DFT results

[HSE06-D3(BJ)//r²SCAN+rVV10 with a ωB97M-V cluster correction] Si(110), with one H on each top Si atom, etch step (*Si)SiF3 + HF(g) + NH3(g) → *SiH + NH3(g) + SiF4(g) (HF breaking the last Si-Si back bond, with NH3 as the proton's relay; once the site has reacted with 2 HF), 1.25 nm² cell (remark: r2SCAN+rVV10 missed its lab check on barriers; may include the relief of strain in an etched pit): energy barrier for the back reaction from the adsorbed product complex = 2.69 eV
[HSE06-D3(BJ)//r²SCAN+rVV10] α-cristobalite SiO2(101) with 4.9 single silanols per nm², etch step (*O)3Zr(OH) + HCl(g) → (*O)3ZrCl + H2O(g) (HCl replacing OH; Zr in place of the reacting Si atom), 1.63 nm² cell (remark: r2SCAN+rVV10 missed its lab check on barriers; a higher saddle may lie on the way; the saddle covers only a later part of the step; the saddle covers only part of the step; the saddle may be that of another motion): energy barrier for the back reaction from the adsorbed product complex = 0.09 eV